Calculated properties

## C dangling bond back-bonded to three Si atoms near the interface of SiO2 on the polar faces of 4H-SiC (model 3), 0.7 Å into the 4H-SiC from interface 2, the C face, (000-1), of 4H-SiC against SiO2, total charge 0, reaction: C• + H2 → C-H + H
HISS results
remark: one path at one site in one model; the same calculation in HSE06 missed its lab check
E_a,fwd: 0.38 eV
reverse activation energy: 0.34 eV
E_FS − E_IS: 0.04 eV

## trivalent Si center back-bonded to two Si atoms and one O atom near the interface of Si(001)/SiO2/HfO2, 0.5 Å into the Si from interface 4, the lower (001) face of Si against SiO2, total charge 0, reaction: among the atoms of Si-H + HF, a step that breaks Si-H, O-H and Hf-F and forms Si-F, Hf-H and H-H
RPBE results
remark: one path at one site in one model; a more direct path may be much lower; the start differs between HSE06 and r2SCAN; not checked against measurements
E_a,fwd: 1.54 eV

## an O vacancy near the interface of amorphous HfO2 on amorphous In2O3, 0.6 Å into the amorphous In2O3 from interface 1, total charge +2, reaction: H in the O vacancy + H on a nearby anion → the vacancy + H2
HISS results
remark: one path at one site in one model; the reactants have a lower arrangement; not checked against measurements
E_a,fwd: 0.87 eV
E_FS − E_IS: 0.55 eV

## a regular In-O bond near the interface of amorphous SiO2 on amorphous InGaZnO4 (model 2), 0.4 Å into the amorphous SiO2 from interface 1, total charge 0, reaction: among the atoms of In-O + H2, a step that breaks H-H and forms In-H and O-H
HSE06 results
remark: one path at one site in one model; a more direct path may be much lower; not checked against measurements
E_a,fwd: 1.57 eV
reverse activation energy: 0.33 eV

## N-Ga3 dangling bond near the polar GaN/Si3N4 interfaces, 0.9 Å into the GaN from interface 2, the N face, (000-1), of GaN against Si3N4, total charge 0, reaction: N• + H2 → N-H + H
HISS results
remark: one path at one site in one model; the released atom ends up bonded, not free; an end point may not be fully relaxed; more than one step, with one saddle converged; not checked against measurements
E_a,fwd: 0.36 eV

## vacant O site near the boundary between non-crystalline Al2O3 and non-crystalline SiO2, 1.2 Å into the amorphous Al2O3 from interface 1, total charge 0, reaction: the O vacancy + H2 → 2 H on its cations
r2SCAN+rVV10 results
remark: one path at one site in one model; not checked against measurements
E_a,fwd: 0.25 eV
reverse activation energy: 2.68 eV
E_FS − E_IS: -2.44 eV

## three-coordinated Ge defect (2 × Ge, 1 × O neighbors) near the interface of Ge(001) with GeO2, 0.9 Å into the Ge from interface 1, total charge 0, reaction: Ge-H + H2O → Ge-OH + H2
r2SCAN+rVV10 results
remark: one path at one site in one model; an end point may not be fully relaxed; more than one step, with one saddle converged; the path dips below its start; not checked against measurements
E_a,fwd: 0.85 eV

## a Ge dangling bond (backed by two Si and one Ge) near the interface of SiO2 on relaxed Si0.5Ge0.5(001), 0.5 Å into the Si0.5Ge0.5 from interface 2, total charge 0, reaction: Ge• + H2 → Ge-H + H
r2SCAN+rVV10 results
remark: one path at one site in one model; the released atom ends up bonded, not free; the reactants have a lower arrangement; the same calculation in HSE06 missed its lab check
E_a,fwd: 0.22 eV
E_FS − E_IS: -0.70 eV

## interface model 2 of SiO2 on Si(001), Si dangling bond (backed by three Si, a centre of the Pb family) near the interface, 1.2 Å into the Si from interface 2, total charge 0, reaction: Si-H + H2O → Si-OH + H2
r2SCAN+rVV10 results
remark: one path at one site in one model; a route with other bond changes is lower; not checked against measurements
E_a,fwd: 1.80 eV
reverse activation energy: 2.12 eV

## three-coordinated Si bonded to one Ge, one O and one Si near the interface of HfO2/SiO2 on Si0.75Ge0.25(001) biaxially strained to Si, 0.6 Å into the Si0.75Ge0.25 from interface 1, the upper (001) face of Si0.75Ge0.25 against SiO2, total charge -1, reaction: Si-H → H in one of that atom's back bonds
HISS results
remark: one path at one site in one model; a carrier stays in the bands, so the reacting atoms have another charge; the same calculation in HSE06 missed its lab check
E_a,fwd: 2.44 eV

## vacant O site near the boundary between non-crystalline HfO2 and non-crystalline SiO2, 0.8 Å into the amorphous SiO2 from interface 1, total charge 0, reaction: the O vacancy + H2 → 2 H on its cations
HSE06 results
remark: one path at one site in one model; the bonds that change differ from those named; may include a change elsewhere in the stack; not checked against measurements
E_a,fwd: 2.76 eV
reverse activation energy: 1.89 eV
E_FS − E_IS: 0.87 eV

## regular Al-O bond near the a-Al2O3/a-InGaZn4O7 interface, 1.3 Å into the amorphous Al2O3 from interface 2, total charge 0, reaction: Al-O + H2 → Al-H + H-O
RPBE results
remark: one path at one site in one model; more than one step, with one saddle converged; not checked against measurements
E_a,fwd: 2.49 eV
reverse activation energy: 0.44 eV

## As dangling bond backed by one As atom, one Ga atom and one In atom near the Al2O3 interface with the As-terminated (001) face of In0.5Ga0.5As, 1.3 Å into the In0.5Ga0.5As from interface 1, the upper As-terminated (001) face of In0.5Ga0.5As against Al2O3, total charge 0, reaction: As• + HF → As-F + H
LC-ωPBE results
remark: one path at one site in one model; the dangling bond's spin starts on another atom; the released atom ends up bonded, not free; an end point may not be fully relaxed; may include a change elsewhere in the stack; more than one step, with one saddle converged; the path dips below its start; not checked against measurements
E_a,fwd: 1.47 eV

## N dangling bond (backed by three Ga) near the interface of Al2O3 on GaN(0001), 1.1 Å into the GaN from interface 2, the N face, (000-1), of GaN against Al2O3, total charge 0, reaction: N• + H2 → N-H + H
r2SCAN results
remark: one path at one site in one model; the start was held apart, and is no minimum; the released atom ends up bonded, not free; a doubtful saddle; no saddle lies above both ends; not checked against measurements
E_a,fwd: 0.00 eV

## vacant O site near the boundary between non-crystalline HfO2 and non-crystalline InGaZnO4, 0.7 Å into the amorphous HfO2 from interface 2, total charge +2, reaction: H in the O vacancy + H on a nearby anion → the vacancy + H2
r2SCAN results
remark: one path at one site in one model; the reactants have a lower arrangement; not checked against measurements
E_a,fwd: 0.36 eV
E_FS − E_IS: 0.04 eV

## near-interface Si dangling bond with two Si and one O back-bonds at SiO2 on Si-strained Si0.75Ge0.25(001), 0.7 Å into the Si0.75Ge0.25 from interface 2, total charge -1, reaction: Si-H → H in one of that atom's back bonds
HSE06 results
remark: one path at one site in one model; a carrier stays in the bands, so the reacting atoms have another charge; this method missed its lab check
E_a,fwd: 1.94 eV
reverse activation energy: 0.06 eV
E_FS − E_IS: 1.88 eV

## O vacancy near the amorphous-Al2O3/bixbyite-In2O3(001) interface, 0.1 Å into the bixbyite In2O3 from interface 2, total charge 0, reaction: the O vacancy + H2 → 2 H on its cations
r2SCAN results
remark: one path at one site in one model; may include a change elsewhere in the stack; more than one step, with one saddle converged; not checked against measurements
E_a,fwd: 0.90 eV
reverse activation energy: 1.65 eV

## regular Ga-O bond near the a-Al2O3/a-InGa3Zn2O8 interface, 0.9 Å into the amorphous InGa3Zn2O8 from interface 2, total charge 0, reaction: Ga-O + H2 → Ga-H + H-O
HSE06 results
remark: one path at one site in one model; not checked against measurements
E_a,fwd: 0.95 eV
reverse activation energy: 0.42 eV
E_FS − E_IS: 0.53 eV

## gallium dangling bond back-bonded to three nitrogen atoms near the interface of SiO2 with the (1-100) surface of GaN, 0.7 Å into the GaN from interface 2, total charge 0, reaction: Ga• + H2 → Ga-H + H
HISS results
remark: one path at one site in one model; a doubtful saddle; no saddle lies above both ends; not checked against measurements
E_a,fwd: 1.08 eV
reverse activation energy: 0.00 eV

## regular Si–Si pair bond in the near-interface region of Si4O5N2 on Si(001), 1.0 Å into the Si from interface 1, total charge 0, reaction: Si-Si + H2O → Si-OH + H-Si
r2SCAN+rVV10 results
remark: one path at one site in one model; not checked against measurements
E_a,fwd: 2.07 eV
reverse activation energy: 1.83 eV
E_FS − E_IS: 0.24 eV

## Al-N3 dangling bond near the polar Al0.25Ga0.75N/Si3N4 interfaces, 0.7 Å into the Al0.25Ga0.75N from interface 1, the metal face, (0001), of Al0.25Ga0.75N against Si3N4, total charge 0, reaction: among the atoms of Al-H + HF, a step that breaks Al-H and N-H and forms H-H
HISS results
remark: one path at one site in one model; a more direct path may be much lower; not checked against measurements
E_a,fwd: 0.47 eV
reverse activation energy: 0.66 eV

## regular Al-Sn bond near the interface of amorphous Al2O3 on SnO(001), 0.7 Å into the SnO from interface 1, total charge 0, reaction: Al-Sn + H2 → Al-H + H-Sn
HSE06+D3(BJ) results
remark: one path at one site in one model; the reactants have a lower arrangement; not checked against measurements
E_a,fwd: 2.69 eV
E_FS − E_IS: 2.37 eV

## a regular O atom near the interface of amorphous HfO2 on amorphous InGaZn4O7, 0.9 Å into the amorphous InGaZn4O7 from interface 2, total charge +1, reaction: O-H → H on another O, sought towards the channel's middle
r2SCAN results
remark: one path at one site in one model; not checked against measurements
E_a,fwd: 0.08 eV
reverse activation energy: 0.35 eV
E_FS − E_IS: -0.27 eV

## Ge dangling bond back-bonded to three Ge atoms near the SiO2/Ge(001) interface, 0.7 Å into the Ge from interface 1, total charge 0, reaction: Ge• + HF → Ge-F + H
r2SCAN+rVV10 results
remark: one path at one site in one model; the released atom ends up bonded, not free; an end point may not be fully relaxed; not checked against measurements
E_a,fwd: 1.76 eV
reverse activation energy: 1.18 eV
E_FS − E_IS: 0.58 eV

## regular Zr-O bond near the a-ZrO2/a-SiO2 interface, 2.1 Å into the amorphous ZrO2 from interface 1, total charge 0, reaction: Zr-O + H2 → Zr-H + H-O
r2SCAN results
remark: one path at one site in one model; not checked against measurements
E_a,fwd: 2.25 eV
reverse activation energy: 0.33 eV
E_FS − E_IS: 1.92 eV

## regular Ga-O bond near the a-Al2O3/a-In3GaZn2O8 interface, 0.4 Å into the amorphous Al2O3 from interface 1, total charge 0, reaction: Ga-O + NH3 → Ga-NH2 + H-O
r2SCAN+rVV10 results
remark: one path at one site in one model; a doubtful saddle; no saddle lies above both ends; not checked against measurements
E_a,fwd: 1.48 eV

## vacant O site near the boundary between non-crystalline HfO2 and non-crystalline InGa3Zn2O8, 5.5 Å into the amorphous HfO2 from interface 2, total charge +2, reaction: H in the O vacancy + H on a nearby anion → the vacancy + H2
r2SCAN results
remark: one path at one site in one model; not checked against measurements
E_a,fwd: 1.66 eV
reverse activation energy: 0.06 eV
E_FS − E_IS: 1.60 eV

## Si2=N• dangling bond near the Si3N4/Si(001) interface, 1.6 Å into the amorphous Si3N4 from interface 1, total charge +1, reaction: N-H + H in a bond of the channel → bare N + H2
HISS results
remark: one path at one site in one model; not checked against measurements
E_a,fwd: 2.75 eV

## vacant O site near the boundary between non-crystalline Al2O3 and non-crystalline InGaZnO4, 2.4 Å into the amorphous InGaZnO4 from interface 1, total charge +1, reaction: H in the O vacancy → the vacancy + H on a nearby anion
HISS results
remark: one path at one site in one model; the reactants have a lower arrangement; not checked against measurements
E_a,fwd: 1.53 eV